DFT results

Y6MoO12 [R-3]; r²SCAN; a-axis length 9.751 Å; c-axis length 9.326 Å; mass per unit volume 5.328 g/cm3; mean NN distance 2.092 Å; smallest first-neighbour distance of oxygen 1.935 Å; longest O bond length in the first coordination shell 2.288 Å
Ga2AlP2Sb [P3m1], at 3 GPa; PET-MAD-S 1.6 (machine-learned potential); volume 22 A^3/atom
Hf4Ge3C [Pm-3m]; GGA-PBEsol; E_form -0.4 eV atom⁻¹
hexagonal Ru₂Si [P6̄2m]; AM05; E_form -0.4 eV atom⁻¹
monoclinic Hg₂OS [Cm], at the lattice parameters of Cd₂OS; GGA-PBEsol (remark: without LO-TO splitting); maximum zone-center phonon frequency (no LO-TO splitting) 443 1/cm
tetragonal HfCo₂Si₂ [I4/mmm], at a pressure of 4 GPa; GGA-PBEsol (remark: without LO-TO splitting); maximum zone-center phonon frequency (no LO-TO splitting) 554 1/cm
trigonal Si₃C [P3m1]; GGA-PBEsol; intrinsic resistivity at 300 K 41 μΩ cm
tetragonal Ca₂RbCsAs₂ [P4mm]; GGA-PBEsol; electron effective mass 0.22 mₑ
monoclinic Ca₂C₃ [C2/m]; GGA-PBEsol; m_h* (harmonic average over directions) 0.826 mₑ; G_VRH 43.33 GPa; Young's modulus (Voigt–Reuss–Hill average) 111.3 GPa; Poisson's ratio (Hill) 0.284; longitudinal sound velocity v_l (polycrystalline) 7.274 km/s
triclinic Ca₂Li₂Br₅Cl [P1]; DD-PBE0; calculated band gap 7.3 eV
trigonal Ga₄P₂AsSb [P3m1], uniaxially strained by -1% along [11̄00]; GGA-PBEsol; lowest Γ-point phonon frequency excluding acoustic modes (imaginary reported as negative) 39.67 1/cm
tetragonal Al₂InP₂As [I4̄m2], uniaxially strained by -1.2% along [110]; HSEsol; calculated band gap 2.0 eV
cubic SnScBa₂O₆ [Fm3̄m]; LDA; density of states N(E) averaged over approximately E_F ± 0.2 eV 0.791 states/eV per atom; G_VRH 75.66 GPa; Young's modulus (Voigt–Reuss–Hill average) 194.6 GPa; elastic modulus C11 282.6 GPa; elastic modulus C12 86.01 GPa; elastic modulus C44 63.44 GPa
ScSbO4 [Cmmm]; GGA-PBEsol (remark: without LO-TO splitting); maximum zone-center phonon frequency (no LO-TO splitting) 755 1/cm
Cd5S2Te3 [Imm2]; GGA-PBEsol (remark: doubtful: the gap is so narrow that the bands may be inverted); m_h* (harmonic average over directions) 0.398 mₑ
Cs2CaI2Cl2 [I4/mmm]; GGA-PBEsol; mean high-frequency relative permittivity 2.818; direction-averaged n(0) 1.679; birefringence Δn (n_e − n_o) -0.061
epsilon-SnAg₃ [Pmmn], uniaxially strained by -0.75% along [010]; rev-vdW-DF2 (remark: doubtful); density of states N(E) averaged over approximately E_F ± 0.2 eV 0.269 states/eV per atom
cubic Ti₄BN₃ [Pm3̄m]; HSE; lowest Γ-point phonon frequency excluding acoustic modes (imaginary reported as negative) 284.2 1/cm
tetragonal PdLaAs [I4₁md]; SevenNet-l3i5 (machine-learned potential); bulk elastic modulus 90 GPa
cubic AlZn₃ [Pm3̄m]; GGA-PBEsol; bulk elastic modulus 86 GPa
orthorhombic MoW₂Ta [Immm], at a pressure of 16 GPa; TM; volume 15 A^3/atom
rhombohedral ScY₃O₆ [R3̄], uniaxially strained by +1% along [112̄0]; HISS; calculated lowest direct band-gap energy E_dir 7.024 eV
tetragonal WBaSe₄ [I4₁/amd], under biaxial strain of +1% in the (001) plane; r²SCAN; strain component in the direction normal to (001) -0.392 %
orthorhombic GaAuV₄ [Cmmm]; GGA-PBEsol; bulk elastic modulus 186 GPa
rhombohedral AlGa₄PSb₄ [R3m]; HSE; density of states N(E) averaged over approximately E_F ± 0.2 eV 0.022 states/eV per atom
monoclinic PdTlRbF₃Br [Pm], ε_biax = +2% in the (001) plane, all other strains zero; r²SCAN; mean high-frequency relative permittivity 3.101; direction-averaged n(0) 1.761
rhombohedral InYSe₂ [R3m]; PET-OMat-S (machine-learned potential); bulk elastic modulus 36 GPa
trigonal Mo₆Ta₂Ti [P3̄1m]; PET-OMat-S (machine-learned potential) (remark: without LO-TO splitting); maximum zone-center phonon frequency (no LO-TO splitting) 245 1/cm
cubic CoNb₃ [Fm3̄m]; HSE (remark: without LO-TO splitting); maximum zone-center phonon frequency (no LO-TO splitting) 251 1/cm
hexagonal Nb₃V₂N₅ [P6̄m2]; PET-OMat-S (machine-learned potential); elastic modulus C44 184.3 GPa; Poisson's ratio (Hill) 0.231; longitudinal sound velocity v_l (polycrystalline) 9.076 km/s; speed of sound (shear waves, polycrystal) 5.371 km/s; Θ_D (elastic) 817.6 K
TaW2MoP4 [C2]; SevenNet-0 (machine-learned potential); bulk elastic modulus 217 GPa
rhombohedral CaSr₃N₂F₂ [R3̄m]; HSE; volume 18 A^3/atom